Crystal, Case, Functional, Remark, Result
"amorphous Ta2O5 with 4.7 OH per nm², carrying the product of O-H* + Ru(EtCp)(dmpd) → O-Ru(EtCp)* + Hdmpd", "reaction Ru(EtCp)* + H2 → RuH(EtCp)* + H* (with that H on an atom that held the fragment), 1.27 nm² cell, gas at 10 Pa", transition-state theory on r2SCAN+rVV10, not checked against measurements; one patch of a glass that a learned potential made; the precursor's own reaction is doubtful; the slab has a lower form, "log kb (base 10, backward reaction, s⁻¹) at 250 °C 7.9"
bare TiN(100), "(1,3-cyclohexadiene)(p-cymene)ruthenium adsorbed, 1.16 nm² cell", rev-vdW-DF2//r2SCAN+rVV10, not checked against measurements; crowded by its periodic images; the adsorbed molecule has a nearly broken bond, molecular ΔE_ads (negative for binding) -1.16 eV
hydroxylated α-cristobalite SiO₂(101) (4.9 single silanols/nm²), "reaction O-H* + Hf(MeCp)2Me(OMe) → O-Hf(MeCp)2Me* + MeOH (Hf(MeCp)2Me(OMe) = methoxo(methyl)bis(methylcyclopentadienyl)hafnium), in-plane cell area 1.63 nm², pressure of the gas 10 Pa", transition-state theory on r2SCAN+rVV10, not checked against measurements, "Arrhenius activation energy of the gaseous product's desorption step, 250 °C 0.63 eV; log10 of the product desorption prefactor in s⁻¹ (250 °C) 16.2; log10(k_des/s⁻¹) of the gaseous product at 250 °C 10.1"
bare TiC(100) surface, "tetrakis(dimethylamido)hafnium adsorbed on a full inhibitor layer of butanethiol (bound by BuSH → C4H9S* + H*; 2.5 per nm²), less one molecule per cell,, lateral cell area: 1.21 nm²", r2SCAN+rVV10, crowded by its periodic images, "d_min(N_molecule–Ti_surface) 2.36 angstrom; d_min(Hf_molecule–C_surface) 2.37 angstrom; Δz of the precursor's Hf from the undisturbed layer's top heavy atom, positive above it -1.7 angstrom; Q_Bader(adsorbate) -0.20 e"
"distorted cubic TaN(100), bare", "inhibitor layer of 3-hexyne (bound by hexyne → C6H9* + ½ H2), lateral cell area: 1.54 nm²", RPBE//r2SCAN+rVV10, r2SCAN+rVV10 missed its lab check on layers' densities and losses; its electronic state is in doubt, reaction energy per added molecule from 0 to 0.6 per nm² -0.83 eV
a-Si₃N₄ with 4.3 NH₂/nm² and 4.3 NH/nm², "tetrakis(dimethylamido)hafnium adsorbed on a full inhibitor layer of pinacolborane (bound by HBpin + H* → BC6H12O2* + H2; 1.7 per nm²), lateral cell area: 1.16 nm²", transition-state theory on optB88-vdW//r2SCAN+rVV10, not checked against measurements; one patch of a glass that a learned potential made; the slab has a lower form; with estimated vibrations, Arrhenius E_des for intact molecular desorption at 250 °C 1.07 eV; log10 of the first-order rate constant for molecular desorption in s⁻¹ at 150 °C 6.4; log10 of the first-order rate constant for molecular desorption in s⁻¹ at 250 °C 8.8; log10 of the first-order rate constant for molecular desorption in s⁻¹ at 350 °C 10.5
bare (110) face of tungsten, "tricarbonyl(cycloheptatriene)molybdenum adsorbed on a full inhibitor layer of butanethiol (bound by BuSH → C4H9S* + ½ H2; 6.1 per nm²), lateral cell area: 1.48 nm²", rev-vdW-DF2//r2SCAN+rVV10, not checked against measurements; its electronic state is in doubt, molecular ΔE_ads (negative for binding) -0.39 eV
a-HfO₂ (6.7 OH/nm²), "HfCl4 adsorbed on a full inhibitor layer of CF3C2H4SH (bound by CF3C2H4SH + OH* → C3H4SF3* + H2O; 3.3 per nm²), less one molecule per cell,, lateral cell area: 1.19 nm²", optB88-vdW//r2SCAN+rVV10, not checked against measurements; one patch of a glass that a learned potential made, molecular ΔE_ads (negative for binding) -1.53 eV
Si₀.₅Ge₀.₅(100)-(2×1) with the dangling bond of each dimer atom saturated by one H, "reaction Ge-H* + MoCl5 → Ge-MoCl4* + HCl, lateral cell area: 1.22 nm²", HSE06-D3(BJ)//r2SCAN+rVV10 with a ωB97M-V cluster correction, not checked against measurements; one random arrangement of the alloy, "reaction energy with the products still adsorbed, referenced to the separated reactants -1.16 eV; overall reaction energy, separated reactants to separated products -1.01 eV; ΔE_des (gaseous product) 0.15 eV"
OH-terminated 4H-SiC(0001) (one OH per surface Si atom), "reaction O-H* + RuCp2 → O-Ru(C5H5)* + CpH (RuCp2 = bis(cyclopentadienyl)ruthenium), in-plane cell area 0.98 nm², pressure of the gas 10 Pa", transition-state theory on r2SCAN+rVV10, this method missed its lab check on sticking probabilities; a lower path may exist; on the hexagonally stacked one of this polytype's two terraces, "Arrhenius activation energy of the reaction from the adsorbed state at 250 °C 2.92 eV; log10 A (s⁻¹), reaction from the adsorbed state, 250 °C 12.4; decadic logarithm of the rate coefficient in s⁻¹ for reaction out of the adsorbed state at 250 °C -15.7; log kb (base 10, backward reaction, s⁻¹) at 250 °C -0.7; lg of the reactive collision probability at the surface at 250 °C -27.7"
wurtzite CoO(0001) with 5.7 bridging OH per nm² (a model of cobalt's native oxide), "reaction HfCp2Me2 → Hf(C5H5)2Me* + Me* (HfCp2Me2 = bis(cyclopentadienyl)dimethylhafnium), 1.40 nm² cell, gas at 10 Pa", transition-state theory on HSE06-D3(BJ)//r2SCAN+rVV10, r2SCAN+rVV10 missed its lab check on sticking probabilities; a lower path may exist, decadic logarithm of the rate coefficient in s⁻¹ for reaction out of the adsorbed state at 250 °C 6.1
bare (111) face of iridium, "bis(ethylcyclopentadienyl)ruthenium adsorbed on a full inhibitor layer of aniline (bound by aniline → aniline*; 1.3 per nm²), lateral cell area: 1.59 nm²", r2SCAN+rVV10, not checked against measurements, molecular ΔE_ads (negative for binding) -1.38 eV
"amorphous TiO2 with 4.1 OH per nm², carrying the product of O-H* + RuCpEt(CO)2 → O-Ru(C5H5)(CO)2* + C2H6", "reaction Ru(C5H5)(CO)2* + H2 → RuH(C5H5)(CO)2* + H* (with that H on an atom that held the fragment), 1.46 nm² cell, gas at 10 Pa", transition-state theory on ωB97M-V//r2SCAN+rVV10, "not checked against measurements; a product has no bond to the surface, and might desorb; one patch of a glass that a learned potential made; other bonds change too", "log kb (base 10, backward reaction, s⁻¹) at 250 °C -3.3"
bare (111) face of copper, "tricarbonyl(trimethylenemethane)ruthenium adsorbed on a full inhibitor layer of (dimethylamino)dimethyl(octyl)silane (bound by SiMe2(nOct)(NMe2) → SiC12H28N* + ½ H2; 1.3 per nm²), less one molecule per cell,, lateral cell area: 1.48 nm²", transition-state theory on rev-vdW-DF2//r2SCAN+rVV10, not checked against measurements; with estimated vibrations, Arrhenius E_des for intact molecular desorption at 250 °C 0.63 eV; log10 of the first-order rate constant for molecular desorption in s⁻¹ at 150 °C 10.5; log10 of the first-order rate constant for molecular desorption in s⁻¹ at 250 °C 12.0; log10 of the first-order rate constant for molecular desorption in s⁻¹ at 350 °C 12.9
"disordered RuO2 layer on Ru(0001), with 3.8 OH per nm² (a model of ruthenium's native oxide)", "tricarbonyl(trimethylenemethane)ruthenium adsorbed on a full inhibitor layer of butylphosphonic acid (bound by BuPO3H2 + OH* → PC4H10O3* + H2O; 3.8 per nm²), 1.57 nm² cell", transition-state theory on rev-vdW-DF2//r2SCAN+rVV10, not checked against measurements; its electronic state is in doubt; one patch of a glass that a learned potential made; with estimated vibrations, Arrhenius E_des for intact molecular desorption at 250 °C 0.47 eV; log10 of the first-order rate constant for molecular desorption in s⁻¹ at 150 °C 11.9; log10 of the first-order rate constant for molecular desorption in s⁻¹ at 250 °C 13.0
"hydroxylated monoclinic ZrO2(-111), with 4.5 bridging OH per nm², carrying the product of Mo(PhEt)2 → Mo(PhEt)* + PhEt", "H2 adsorbed, lateral cell area: 1.33 nm²", r2SCAN+rVV10, the precursor's own reaction is doubtful, d_min(H_molecule–Zr_surface) 2.56 angstrom; Q_Bader(adsorbate) 0.01 e